[DFT (r2SCAN)] Ta2Ni3P [P63/mmc]: density = 12.53 g/cm³, energy above competing phases = 124 meV/atom, cohesive energy = 6.03 eV/atom, states at Fermi level = 0.53 per eV per atom
[DFT-PBE] Pd₅As [#12]: density = 10.86 g/cm³, energy above competing phases = -28 meV/atom, cohesive energy = 3.85 eV/atom, states at Fermi level = 0.56 per eV per atom; vs expt.: Pd5As (monoclinic): density = 11.37 g/cm³ (single crystal, calculated from X-ray cell, X-ray diffraction)
[DFT (r2SCAN)] MnZnAl [#107]: formation energy = -0.1 eV/atom
[r²SCAN+U] TlFeO₂ [#46]: largest atomic moment = 3.69 μB, magnetisation = 0.00 T, lead of parallel spins over the best other order = -304.1 meV per magnetic atom
[r²SCAN+rVV10] NiPd₂S₆ [#14]: volume = 18 Å³/atom
[DFT (r2SCAN)] Cr2CCl2 [R-3m]: volume = 15 Å³/atom
[r²SCAN+U] K2Ni3F9 [P-3m1]: formation energy = -2.4 eV/atom
[DFT (r2SCAN)] Cu₆TaVS₈ [#115]: formation energy = -0.7 eV/atom
[r²SCAN+U] Li2Fe2MoO5 [C2/m]: net magnetic moment = 0.9 μB/atom
[r²SCAN+rVV10] PdPt₂I₆ [#2]: volume = 33 Å³/atom
[r²SCAN+rVV10] PbEuSe2 [R-3m]: volume = 29 Å³/atom
[r²SCAN+rVV10] CuSi₂O₅ [#36]: formation energy = -2.4 eV/atom